When Gd(C₂O₄)Cl·3H₂O (No. 14) is calculated with r2SCAN+rVV10, the Cl quadrupolar coupling constant CQ (absolute value) is 1.74 MHz and the highest zero-field quadrupole resonance frequency of the Cl nuclei is 0.993 MHz.

When CeMnAsO (No. 129) is calculated with r²SCAN, the As quadrupolar coupling constant CQ (absolute value) is 21.8 MHz, the highest zero-field quadrupole resonance frequency of the As nuclei is 10.9 MHz, the electric field gradient Vzz at O is -0.59 ×10²¹ V/m², the EFG asymmetry parameter η at the O site is 0.59, the O quadrupolar coupling constant CQ (absolute value) is 0.363 MHz and the highest zero-field quadrupole resonance frequency of the O nuclei is 0.103 MHz.

We ran r2SCAN+U on LaNiB₃O₇ (No. 67) and found that its Ni quadrupolar coupling constant CQ (absolute value) is 28.2 MHz and its highest zero-field quadrupole resonance frequency of the Ni nuclei is 14.1 MHz.

When Zn₂Fe₃VO₈ (No. 12) is calculated with r2SCAN+U, the V quadrupolar coupling constant CQ (absolute value) is 9.85 MHz and the highest zero-field quadrupole resonance frequency of the V nuclei is 2.10 MHz.

When Fr2NaInSb2 (Ibam) is calculated with r2SCAN+rVV10, the Sb quadrupolar coupling constant CQ (absolute value) is 283 MHz and the highest zero-field quadrupole resonance frequency of the Sb nuclei is 84.8 MHz.

When Mn₃GeN (No. 140) is calculated with r²SCAN, the N quadrupolar coupling constant CQ (absolute value) is 0.118 MHz and the highest zero-field quadrupole resonance frequency of the N nuclei is 0.088 MHz.

When PtInSb (No. 129) is calculated with r²SCAN, the Sb quadrupolar coupling constant CQ (absolute value) is 70.5 MHz and the highest zero-field quadrupole resonance frequency of the Sb nuclei is 21.1 MHz.

When KPaVO₅ (No. 15) is calculated with r²SCAN, the V quadrupolar coupling constant CQ (absolute value) is 6.98 MHz and the highest zero-field quadrupole resonance frequency of the V nuclei is 1.42 MHz.

When Hf₄SiC₂Sb (No. 187) is calculated with r²SCAN, the Sb quadrupolar coupling constant CQ (absolute value) is 246 MHz and the highest zero-field quadrupole resonance frequency of the Sb nuclei is 73.8 MHz.

When Mg₂GaTaN₄ (No. 31) is calculated with r²SCAN, the Ga quadrupolar coupling constant CQ (absolute value) is 6.81 MHz, the highest zero-field quadrupole resonance frequency of the Ga nuclei is 3.65 MHz, the electric field gradient Vzz at Ta is 15.2 ×10²¹ V/m², the EFG asymmetry parameter η at the Ta site is 0.77, the Ta quadrupolar coupling constant CQ (absolute value) is 1165 MHz and the highest zero-field quadrupole resonance frequency of the Ta nuclei is 234 MHz.

We ran r²SCAN on LaCuGe3 (P2/m) and found that its Cu quadrupolar coupling constant CQ (absolute value) is 5.19 MHz and its highest zero-field quadrupole resonance frequency of the Cu nuclei is 2.78 MHz.

We ran r2SCAN+rVV10 on RbZnIn2Br5 (I4/mcm) and found that its Zn quadrupolar coupling constant CQ (absolute value) is 3.84 MHz, its highest zero-field quadrupole resonance frequency of the Zn nuclei is 1.15 MHz, its electric field gradient Vzz at In is -4.00 ×10²¹ V/m², its EFG asymmetry parameter η at the In site is 0.57, its In quadrupolar coupling constant CQ (absolute value) is 74.7 MHz and its highest zero-field quadrupole resonance frequency of the In nuclei is 12.1 MHz.

When C₁₀H₂₀ClNO₃ (No. 9) is calculated with r2SCAN+rVV10, the Cl quadrupolar coupling constant CQ (absolute value) is 5.26 MHz and the highest zero-field quadrupole resonance frequency of the Cl nuclei is 2.79 MHz.

When HfNiAl2 (P4/mmm) is calculated with r²SCAN, the Ni quadrupolar coupling constant CQ (absolute value) is 3.18 MHz, the highest zero-field quadrupole resonance frequency of the Ni nuclei is 1.59 MHz, the electric field gradient Vzz at Al is -1.23 ×10²¹ V/m², the EFG asymmetry parameter η at the Al site is 0.00, the Al quadrupolar coupling constant CQ (absolute value) is 4.36 MHz and the highest zero-field quadrupole resonance frequency of the Al nuclei is 1.31 MHz.

We ran r²SCAN on Y2CS (P63/mmc) and found that its S quadrupolar coupling constant CQ (absolute value) is 2.61 MHz and its highest zero-field quadrupole resonance frequency of the S nuclei is 1.31 MHz.

We ran r2SCAN+rVV10 on Sr₃LaAs₃ (No. 198) and found that its As quadrupolar coupling constant CQ (absolute value) is 42.9 MHz and its highest zero-field quadrupole resonance frequency of the As nuclei is 21.5 MHz.

We ran r²SCAN on Zr₃CuAl₃Ge₂ (No. 189) and found that its Cu quadrupolar coupling constant CQ (absolute value) is 10.9 MHz, its highest zero-field quadrupole resonance frequency of the Cu nuclei is 5.46 MHz, its electric field gradient Vzz at Al is 1.22 ×10²¹ V/m², its EFG asymmetry parameter η at the Al site is 0.99, its Al quadrupolar coupling constant CQ (absolute value) is 4.33 MHz and its highest zero-field quadrupole resonance frequency of the Al nuclei is 1.15 MHz.

We ran r²SCAN on ScInS₂ (No. 160) and found that its In quadrupolar coupling constant CQ (absolute value) is 62.1 MHz and its highest zero-field quadrupole resonance frequency of the In nuclei is 10.4 MHz.

We ran r2SCAN+U on CuMgRhO₄ (No. 74) and found that its Mg quadrupolar coupling constant CQ (absolute value) is 1.09 MHz, its highest zero-field quadrupole resonance frequency of the Mg nuclei is 0.327 MHz, its electric field gradient Vzz at Rh is -8.29 ×10²¹ V/m² and its EFG asymmetry parameter η at the Rh site is 1.

When TiCuGe₂ (No. 129) is calculated with r²SCAN, the Cu quadrupolar coupling constant CQ (absolute value) is 5.82 MHz and the highest zero-field quadrupole resonance frequency of the Cu nuclei is 2.91 MHz.

We ran r2SCAN+rVV10 on C₁₂H₁₀F₁₃IN₂S (No. 2) and found that its I quadrupolar coupling constant CQ (absolute value) is 99.2 MHz and its highest zero-field quadrupole resonance frequency of the I nuclei is 28.1 MHz.

When Rb₂GeI₂Cl₂ (No. 139) is calculated with r2SCAN+rVV10, the Ge quadrupolar coupling constant CQ (absolute value) is 22.7 MHz, the highest zero-field quadrupole resonance frequency of the Ge nuclei is 3.79 MHz, the electric field gradient Vzz at I is 23.1 ×10²¹ V/m², the EFG asymmetry parameter η at the I site is 0.00, the I quadrupolar coupling constant CQ (absolute value) is 384 MHz and the highest zero-field quadrupole resonance frequency of the I nuclei is 115 MHz.

When NaScCl₄ (No. 60) is calculated with r2SCAN+rVV10, the Sc quadrupolar coupling constant CQ (absolute value) is 5.01 MHz and the highest zero-field quadrupole resonance frequency of the Sc nuclei is 1.07 MHz.

We ran r2SCAN+rVV10 on PaOBrCl (No. 160) and found that its Br quadrupolar coupling constant CQ (absolute value) is 48.0 MHz, its highest zero-field quadrupole resonance frequency of the Br nuclei is 24.0 MHz, its electric field gradient Vzz at Cl is 1.67 ×10²¹ V/m², its EFG asymmetry parameter η at the Cl site is 0.00, its Cl quadrupolar coupling constant CQ (absolute value) is 3.30 MHz and its highest zero-field quadrupole resonance frequency of the Cl nuclei is 1.65 MHz.

We ran r²SCAN on SrMg₂Cu₂ (No. 139) and found that its Mg quadrupolar coupling constant CQ (absolute value) is 0.908 MHz, its highest zero-field quadrupole resonance frequency of the Mg nuclei is 0.272 MHz, its electric field gradient Vzz at Cu is -2.57 ×10²¹ V/m², its EFG asymmetry parameter η at the Cu site is 0.00, its Cu quadrupolar coupling constant CQ (absolute value) is 13.7 MHz and its highest zero-field quadrupole resonance frequency of the Cu nuclei is 6.83 MHz.

When Ba₂Cu₃ScO₆ (No. 123) is calculated with r2SCAN+U, the Sc quadrupolar coupling constant CQ (absolute value) is 1.17 MHz and the highest zero-field quadrupole resonance frequency of the Sc nuclei is 0.251 MHz.

We ran r2SCAN+rVV10 on MnTa₂Se₆ (No. 12) and found that its Ta quadrupolar coupling constant CQ (absolute value) is 910 MHz and its highest zero-field quadrupole resonance frequency of the Ta nuclei is 176 MHz.

When Au3In2Ga2 (C2/m) is calculated with r²SCAN, the Ga quadrupolar coupling constant CQ (absolute value) is 29.5 MHz and the highest zero-field quadrupole resonance frequency of the Ga nuclei is 14.9 MHz.

When Sc₂AuAl₂ (No. 127) is calculated with r²SCAN, the Al quadrupolar coupling constant CQ (absolute value) is 5.45 MHz and the highest zero-field quadrupole resonance frequency of the Al nuclei is 1.63 MHz.

When MnPdAu₂ (No. 123) is calculated with r²SCAN, the Pd quadrupolar coupling constant CQ (absolute value) is 101 MHz and the highest zero-field quadrupole resonance frequency of the Pd nuclei is 30.3 MHz.

When Ba₂TbReO₆ (No. 225) is calculated with r²SCAN, the O quadrupolar coupling constant CQ (absolute value) is 1.23 MHz and the highest zero-field quadrupole resonance frequency of the O nuclei is 0.369 MHz.

We ran r²SCAN on TaVP₄ (No. 8) and found that its V quadrupolar coupling constant CQ (absolute value) is 4.10 MHz and its highest zero-field quadrupole resonance frequency of the V nuclei is 0.805 MHz.